Simulation summary

At the LAK on r2SCAN geometries level, InAs (F-43m) with Hf on 3.12% of the In sites (5.6×10²⁰ cm⁻³) (periodic array of neutral dopants, at the undoped r2SCAN+rVV10 lattice, no spin-orbit coupling) (remark: not checked against measurements; dopant states pin the Fermi level, so the carrier count is an estimate) shows an ε̄_d(min) − EV of the Hf d level in the conduction band, minority spin of 2.11 eV, a lowest energy of the minority-spin Hf d-like level lying in the conduction band, measured from the valence-band maximum of 1.92 eV, a minority-spin Hf d CB-resonance top, E − E_VBM of 2.57 eV, an occupied fraction of the Hf d-derived minority-spin level inside the conduction band of 0.0 % and a fraction on the hafnium atom of the minority-spin Hf d level in the conduction band of 42 %.